First-principles data

RPBE ΔSCF on r2SCAN+rVV10 geometries gives a surface Co atom (bonded to 9 Co, and to Cl of the adsorbate; level with the adsorbate-free surface's top heavy atom; one of 9 alike) beside the adsorbed product of the step MoCl3* → MoCl2* + Cl* (earlier: MoCl5 dissociates at its bond to Cl, then the fragment gives Cl to the face) on clean Co(0001) surface (coverage = 1.19/nm2) (remark: its lab check passed, but had no case like this; its calibration, in a metal, may not carry over; the product may have lower forms; about the mean of a spin-split line) a core-level Co 2p3/2 binding energy (from the Fermi level, calibrated to one measured line) of 778.05 eV.